Computed values

ωB97M-V/SMD//B3LYP-D4 with no outer waters run on the aqueous conversion of [Ni(NO3)(OH)(H2O)4] (octahedral, triplet, ligand bound by 1 O) to [Ni(NO3)(OH)(H2O)3] (square pyramidal, triplet, ligand bound by 1 O), balanced by liquid water; ligand, in any protonation state: nitrate (remark: not checked against measurements) finished: change in standard Gibbs free energy at 25 °C = 12.9 kJ mol⁻¹
PBE0-D3(BJ)/SMD//B3LYP-D4 with no outer waters run on aqueous conversion of [ZrCl(OH)(H2O)6]²⁺ (dodecahedral, singlet) to [ZrCl(OH)(H2O)5]²⁺ (pentagonal bipyramidal, singlet), atom balance closed with H2O(liq) (remark: not checked against measurements) finished: change in standard Gibbs free energy at 25 °C = -10.1 kJ mol⁻¹
ωB97M-V/SMD//B3LYP-D4 with 12 explicit outer waters and a learned potential's vibrations run on aqueous conversion of [Ga(C2H6O2)(H2O)4]³⁺ (octahedral, singlet, ligand bound by 2 alcohol OH, protonated at coordinated alcohol O ×2) to [Ga(C2H6O2)(H2O)5]³⁺ (octahedral, singlet, ligand bound by 1 alcohol OH, protonated at alcohol O and coordinated alcohol O), balanced by liquid water; ligand, in any protonation state: ethylene glycol (remark: not checked against measurements; unsure by about 10 kJ/mol) finished: change in standard Gibbs free energy at 25 °C = 12.0 kJ mol⁻¹
PBE0-D3(BJ)/SMD//B3LYP-D4 with no outer waters run on the aqueous conversion of [Zr(CH3O3S)(OH)3(H2O)2] (distorted octahedral, singlet, ligand bound by 1 sulfuryl O) to [Zr(CH3O3S)(OH)3(H2O)3] (capped octahedral, singlet, ligand bound by 1 sulfuryl O), balanced by liquid water; ligand, in any protonation state: methanesulfonate (remark: not checked against measurements) finished: change in standard Gibbs free energy at 25 °C = 28.6 kJ mol⁻¹
ωB97M-V/SMD//B3LYP-D4 with 12 explicit outer waters and a learned potential's vibrations run on formation of trigonal-bipyramidal [TiCl(OH)4]⁻(aq) from octahedral [TiCl(OH)4(H2O)]⁻(aq) (both singlets), atom balance closed with H2O(liq) (remark: not checked against measurements; unsure by about 10 kJ/mol) finished: change in standard Gibbs free energy at 25 °C = 23.0 kJ mol⁻¹
PBE0-D3(BJ)/SMD//B3LYP-D4 with no outer waters run on aqueous conversion of [FeCl2(H2O)4] (octahedral, quintet) to [FeCl2(H2O)2] (tetrahedral, quintet), atom balance closed with H2O(liq) (remark: not checked against measurements) finished: change in standard Gibbs free energy at 25 °C = -13.7 kJ mol⁻¹
r2SCAN-D4/SMD//B3LYP-D4 with no outer waters run on aqueous conversion of [Zn(NH3)(H2O)5]²⁺ (octahedral, singlet) to [Zn(NH3)(H2O)4]²⁺ (trigonal bipyramidal, singlet), atom balance closed with H2O(liq) (remark: not checked against measurements) finished: change in standard Gibbs free energy at 25 °C = 10.6 kJ mol⁻¹
LC-ωPBE-D3(BJ)/SMD//B3LYP-D4 with no outer waters run on aqueous conversion of [Sn(H3SiO4)(OH)3(H2O)2] (distorted octahedral, singlet, ligand bound by 1 O, protonated at O ×3) to [Sn(H3SiO4)(OH)3(H2O)] (trigonal bipyramidal, singlet, ligand bound by 1 O, protonated at O ×3), balanced by liquid water; ligand, in any protonation state: silicate (remark: not checked against measurements) finished: change in standard Gibbs free energy at 25 °C = 4.2 kJ mol⁻¹
ωB97M-V/SMD//B3LYP-D4 with 12 explicit outer waters and a learned potential's vibrations run on aqueous conversion of [ZrF(OH)3(H2O)2] (octahedral, singlet) to [ZrF(OH)3(H2O)3] (capped trigonal prismatic, singlet), atom balance closed with H2O(liq) (remark: not checked against measurements; unsure by about 10 kJ/mol) finished: change in standard Gibbs free energy at 25 °C = 3.0 kJ mol⁻¹
ωB97M-V/SMD//B3LYP-D4 with 12 explicit outer waters and a learned potential's vibrations run on aqueous conversion of [Cu(C4H4O6)(H2O)3] (octahedral, doublet, ligand bound by 1 alcohol OH and 2 carboxyl O, protonated at alcohol O and coordinated alcohol O) to [Cu(C4H4O6)(H2O)4] (square pyramidal, doublet, ligand bound by 1 carboxyl O, protonated at alcohol O ×2), balanced by liquid water; ligand, in any protonation state: L-tartrate (remark: not checked against measurements; unsure by about 10 kJ/mol) finished: change in standard Gibbs free energy at 25 °C = 17.0 kJ mol⁻¹
ωB97M-V/SMD//B3LYP-D4 with no outer waters run on the aqueous conversion of [SbF3(H2O)2] (roughly square pyramidal, singlet) to [SbF3] (trigonal pyramidal, singlet), balanced by liquid water (remark: not checked against measurements) finished: change in standard Gibbs free energy at 25 °C = -6.2 kJ mol⁻¹
r2SCAN-D4/SMD//B3LYP-D4 with no outer waters run on aqueous conversion of [Cu(HS)(H2O)4]⁺ (square pyramidal, doublet) to [Cu(HS)(H2O)3]⁺ (square planar, doublet), balanced by liquid water; ligand, in any protonation state: sulfide (remark: not checked against measurements) finished: change in standard Gibbs free energy at 25 °C = 10.5 kJ mol⁻¹
LC-ωPBE-D3(BJ)/SMD//B3LYP-D4 with no outer waters run on aqueous conversion of [Ba(C6H5O7)(H2O)5]⁻ (distorted dodecahedral, singlet, ligand bound by 1 alcohol OH and 2 carboxyl O, protonated at coordinated alcohol O) to [Ba(C6H5O7)(H2O)7]⁻ (capped square antiprismatic, singlet, ligand bound by 2 carboxyl O, protonated at alcohol O), balanced by liquid water; ligand, in any protonation state: citrate (remark: not checked against measurements) finished: change in standard Gibbs free energy at 25 °C = 38.6 kJ mol⁻¹
LC-ωPBE-D3(BJ)/SMD//B3LYP-D4 with no outer waters run on the aqueous conversion of [Ti(C5H8NO2)(OH)3(H2O)] (distorted octahedral, singlet, ligand bound by 1 amine N and 1 carboxyl O) to [Ti(C5H8NO2)(OH)3] (trigonal bipyramidal, singlet, ligand bound by 1 amine N and 1 carboxyl O), balanced by liquid water; ligand, in any protonation state: L-prolinate (remark: not checked against measurements) finished: change in standard Gibbs free energy at 25 °C = 6.1 kJ mol⁻¹
ωB97M-V/SMD//B3LYP-D4 with no outer waters run on the aqueous conversion of [La(HPO4)(H2O)8]⁺ (capped square antiprismatic, singlet, ligand bound by 1 phosphoryl O, protonated at phosphoryl O) to [La(HPO4)(H2O)7]⁺ (tricapped trigonal prismatic, singlet, ligand bound by 2 phosphoryl O, protonated at phosphoryl O), balanced by liquid water; ligand, in any protonation state: phosphate (remark: not checked against measurements) finished: change in standard Gibbs free energy at 25 °C = -4.7 kJ mol⁻¹
ωB97M-V/SMD//B3LYP-D4 with no outer waters run on aqueous conversion of [CoF2(H2O)4]⁺ (octahedral, singlet) to [CoF2(H2O)4]⁺ (octahedral, quintet) (remark: not checked against measurements) finished: change in standard Gibbs free energy at 25 °C = -7.5 kJ mol⁻¹
r2SCAN-D4/SMD//B3LYP-D4 with no outer waters run on the aqueous conversion of [RuO2F3(H2O)]⁻ (distorted octahedral, triplet) to [RuO2F3]⁻ (trigonal bipyramidal, triplet), balanced by liquid water (remark: not checked against measurements) finished: change in standard Gibbs free energy at 25 °C = -3.9 kJ mol⁻¹
LC-ωPBE-D3(BJ)/SMD//B3LYP-D4 with no outer waters run on aqueous conversion of [CrCl(H2O)4]⁺ (square pyramidal, quintet) to [CrCl(H2O)3]⁺ (square planar, quintet), atom balance closed with H2O(liq) (remark: not checked against measurements) finished: change in standard Gibbs free energy at 25 °C = 7.7 kJ mol⁻¹
ωB97M-V/SMD//B3LYP-D4 with 12 explicit outer waters and a learned potential's vibrations run on aqueous conversion of [Hg(C2O4)(H2O)3] (trigonal bipyramidal, singlet, ligand bound by 2 carboxyl O) to [Hg(C2O4)(H2O)4] (octahedral, singlet, ligand bound by 2 carboxyl O), balanced by liquid water; ligand, in any protonation state: oxalate (remark: not checked against measurements; unsure by about 10 kJ/mol) finished: change in standard Gibbs free energy at 25 °C = 3.0 kJ mol⁻¹
LC-ωPBE-D3(BJ)/SMD//B3LYP-D4 with no outer waters run on aqueous conversion of [Hg(C3H4N2)(OH)(H2O)]⁺ (T-shaped, singlet, ligand bound by 1 ring N, protonated at ring N) to [Hg(C3H4N2)(OH)]⁺ (linear, singlet, ligand bound by 1 ring N, protonated at ring N), balanced by liquid water; ligand, in any protonation state: pyrazole (remark: not checked against measurements) finished: change in standard Gibbs free energy at 25 °C = -7.0 kJ mol⁻¹
ωB97M-V/SMD//B3LYP-D4 with no outer waters run on conversion of singlet distorted octahedral [TiF(OH)3(H2O)2] to singlet trigonal bipyramidal [TiF(OH)3(H2O)] in aqueous solution, atom balance closed with H2O(liq) (remark: not checked against measurements) finished: change in standard Gibbs free energy at 25 °C = -4.7 kJ mol⁻¹
PBE0-D3(BJ)/SMD//B3LYP-D4 with no outer waters run on aqueous conversion of [TeO2F2(OH)2]²⁻ (octahedral, singlet) to [TeO3F2]²⁻ (trigonal bipyramidal, singlet), atom balance closed with H2O(liq) (remark: not checked against measurements) finished: change in standard Gibbs free energy at 25 °C = -3.0 kJ mol⁻¹
LC-ωPBE-D3(BJ)/SMD//B3LYP-D4 with no outer waters run on aqueous conversion of [Ni(C2H6O7P2)(H2O)4] (octahedral, triplet, ligand bound by 2 phosphoryl O, protonated at alcohol O and phosphoryl O ×2) to [Ni(C2H6O7P2)(H2O)5] (octahedral, triplet, ligand bound by 1 phosphoryl O, protonated at alcohol O and phosphoryl O ×2), balanced by liquid water; ligand, in any protonation state: 1-hydroxyethane-1,1-diphosphonate (remark: not checked against measurements) finished: change in standard Gibbs free energy at 25 °C = 23.7 kJ mol⁻¹
PBE0-D3(BJ)/SMD//B3LYP-D4 with no outer waters run on aqueous conversion of [Ge(C3H4O3)(OH)2(H2O)] (trigonal bipyramidal, singlet, ligand bound by 1 alcohol O and 1 carboxyl O) to [Ge(C3H4O3)(OH)2] (tetrahedral, singlet, ligand bound by 1 alcohol O and 1 carboxyl O), balanced by liquid water; ligand, in any protonation state: L-lactate (remark: not checked against measurements) finished: change in standard Gibbs free energy at 25 °C = 6.9 kJ mol⁻¹